P-62m Pd2Si(11-21) on R-3m LiCoO2(0001)
functional: r2SCAN+rVV10 with HSE06 band edges
remark: this method failed a lab check: a barrier's change between two metals on one substrate
n-SBH: 2.49 eV
p-SBH: 1.76 eV

BeTe(110)/AlInN<sub>2</sub>(100) [wurtzite (11-20)] heterojunction
functional: r2SCAN+rVV10 with HSE06 band edges
valence-band edge of the film above that of the substrate: 0.853 eV
conduction-band edge of the film above that of the substrate: 0.721 eV

Fddd TiSi2(001) on Fm-3m CaS(100)
functional: r2SCAN+rVV10
shortest distance across the interface: 2.57 Å
dipole-induced potential shift at the interface: 0.867 eV

LiBr(100)/SrTiN<sub>2</sub>(001) heterojunction
functional: r2SCAN+rVV10 with HSE06 band edges
valence-band edge of the film above that of the substrate: -0.810 eV
conduction-band edge of the film above that of the substrate: 3.41 eV

monolayer MoSi2N4 on Ti2CCl2
functional: r2SCAN+rVV10
work per unit area to rigidly separate the interface: 0.286 J m⁻²
height of the monolayer above the substrate surface: 3.30 Å
contact work function: 4.86 eV
E<sub>vac</sub>(with sheet) − E<sub>vac</sub>(without sheet): -0.0154 eV

junction between Ga<sub>0.4375</sub>In<sub>0.5625</sub>As and In<sub>0.125</sub>Al<sub>0.75</sub>Ga<sub>0.125</sub>As<sub>0.6875</sub>Sb<sub>0.3125</sub> (substrate: InP(001))
functional: HSE06 + spin-orbit coupling
conduction-band edge of the second layer above that of the first layer: 0.948 eV
valence-band edge of the first layer above that of the second layer: 0.0620 eV
calculated energy gap of the first layer: 0.601 eV
calculated energy gap of the second layer: 1.61 eV

Si(110)/Bi<sub>2</sub>Al<sub>4</sub>O<sub>9</sub>(010) heterojunction
functional: r2SCAN+rVV10 with HSE06 band edges
valence-band edge of the film above that of the substrate: 2.56 eV
conduction-band edge of the film above that of the substrate: -0.186 eV

BeTe(110) covered by SrRuO<sub>3</sub>(100)
functional: r2SCAN+rVV10 with HSE06 band edges
remark: this method failed a lab check: a barrier's change between two metals on one substrate
n-SBH: 1.72 eV
p-SBH: 0.663 eV

film of Ir(001) on NaTaO<sub>3</sub>(120)
functional: r2SCAN+rVV10
remark: this method failed a lab check: a work of adhesion's change between two substrates
work of separation W<sub>sep</sub>: 1.32 J m⁻²
metal–substrate work of adhesion W<sub>a</sub> (not exceeding 2σ_metal): 1.32 J m⁻²
Young–Dupré contact angle: 129 °

Fm-3m NaCl(110) on P21/c La2Si2O7(011)
functional: r2SCAN+rVV10
work of separation W<sub>sep</sub>: 0.760 J m⁻²
shortest distance across the interface: 2.23 Å
dipole-induced potential shift at the interface: 1.72 eV

Li<sub>2</sub>S(110)/CdTe(110) heterojunction
functional: r2SCAN+rVV10 with HSE06 band edges
valence-band edge of the film above that of the substrate: -1.19 eV
conduction-band edge of the film above that of the substrate: 1.84 eV

ZrNCl on GeS
functional: r2SCAN+rVV10 with HSE06 band edges
remark: this method failed a lab check: barrier for holes
valence-band edge of the bottom layer above that of the top layer: 1.93 eV

TiO<sub>2</sub>(100) (P4<sub>2</sub>/mnm) covered by VTc(100)
functional: r2SCAN+rVV10 with HSE06 band edges
remark: this method failed a lab check: a barrier's change between two metals on one substrate
n-SBH: 0.482 eV
p-SBH: 2.89 eV

Fm-3m NaBr(100) on I41/amd Mg2NF(001)
functional: r2SCAN+rVV10
work of separation W<sub>sep</sub>: 0.633 J m⁻²
shortest distance across the interface: 2.60 Å
dipole-induced potential shift at the interface: 0.0412 eV

KF(100)/Mg<sub>3</sub>NF<sub>3</sub>(100) heterojunction
functional: r2SCAN+rVV10 with HSE06 band edges
valence-band edge of the film above that of the substrate: -4.92 eV
conduction-band edge of the film above that of the substrate: -2.00 eV

NaI(100)/PbS(100) stack
functional: r2SCAN+rVV10
work of separation W<sub>sep</sub>: 0.272 J m⁻²
shortest distance across the interface: 3.02 Å
dipole-induced potential shift at the interface: 0.0941 eV

BaF<sub>2</sub>(111) covered by body-centered cubic W(111)
functional: r2SCAN+rVV10 with HSE06 band edges
remark: this method failed a lab check: a barrier's change between two metals on one substrate
n-SBH: 1.99 eV
p-SBH: 6.84 eV

film of Re(0001) on W<sub>2</sub>C(101)
functional: r2SCAN+rVV10
work of separation W<sub>sep</sub>: 4.66 J m⁻²
metal–substrate work of adhesion W<sub>a</sub> (not exceeding 2σ_metal): 4.66 J m⁻²
Young–Dupré contact angle: 63.1 °
interfacial spacing d: 1.67 Å

SiGe(001) contacted by Pt<sub>3</sub>Si
functional: r2SCAN
interface energy per unit area: -0.121 J m⁻²

Fm-3m DyH2(111) on P63mc BeO(11-20)
functional: r2SCAN+rVV10
shortest distance across the interface: 1.46 Å
dipole-induced potential shift at the interface: -0.239 eV

ZnSe(110)/Sb<sub>2</sub>S<sub>3</sub>(100) stack, fit 2
functional: r2SCAN+rVV10
work of separation W<sub>sep</sub>: 0.191 J m⁻²
shortest distance across the interface: 2.60 Å
dipole-induced potential shift at the interface: 0.213 eV

LiZn(111)/CdF<sub>2</sub>(111) stack
functional: r2SCAN+rVV10
shortest distance across the interface: 1.78 Å
dipole-induced potential shift at the interface: -1.70 eV

film of Ir(001) on corundum-type In<sub>2</sub>O<sub>3</sub>(0001)
functional: r2SCAN+rVV10
remark: this method failed a lab check: a work of adhesion's change between two substrates
work of separation W<sub>sep</sub>: 1.70 J m⁻²
metal–substrate work of adhesion W<sub>a</sub> (not exceeding 2σ_metal): 1.70 J m⁻²
Young–Dupré contact angle: 121 °

Zr3Te (Amm2)
functional: r2SCAN
shear modulus G: 37 GPa
modulus of elasticity in tension: 96 GPa

P-3m1 MgCl2(0001) on Pnnm FeSe2(010)
functional: r2SCAN+rVV10
work of separation W<sub>sep</sub>: 0.190 J m⁻²
shortest distance across the interface: 3.51 Å
dipole-induced potential shift at the interface: -0.128 eV

BaO(100)/Bi<sub>2</sub>SiO<sub>5</sub>(100) stack
functional: r2SCAN+rVV10
shortest distance across the interface: 2.16 Å
dipole-induced potential shift at the interface: -3.49 eV

Fm-3m NaBr(100) on F-43m InAs(100), fit 2
functional: r2SCAN+rVV10
work of separation W<sub>sep</sub>: 0.469 J m⁻²
shortest distance across the interface: 2.97 Å
dipole-induced potential shift at the interface: -0.841 eV

CsF(100)/BaSnO<sub>3</sub>(100) stack
functional: r2SCAN+rVV10
work of separation W<sub>sep</sub>: 1.69 J m⁻²
shortest distance across the interface: 2.12 Å
dipole-induced potential shift at the interface: -2.50 eV

Ge(110)/Si<sub>3</sub>Ge(112) [diamond structure (110)] stack
functional: r2SCAN+rVV10
work of separation W<sub>sep</sub>: 3.09 J m⁻²
shortest distance across the interface: 2.39 Å
dipole-induced potential shift at the interface: 0.159 eV

LaN(100)/Ba<sub>3</sub>SiO<sub>5</sub>(001) heterojunction
functional: r2SCAN+rVV10 with HSE06 band edges
valence-band edge of the film above that of the substrate: 1.52 eV
conduction-band edge of the film above that of the substrate: -2.78 eV

WSSe on antimonene
functional: r2SCAN+rVV10 with HSE06 band edges
remark: this method failed a lab check: barrier for holes
valence-band edge of the bottom layer above that of the top layer: 0.362 eV

PtS<sub>2</sub>/HfSe<sub>2</sub> vdW heterojunction
functional: r2SCAN+rVV10 with HSE06 band edges
conduction-band edge of the top layer above that of the bottom layer: 0.485 eV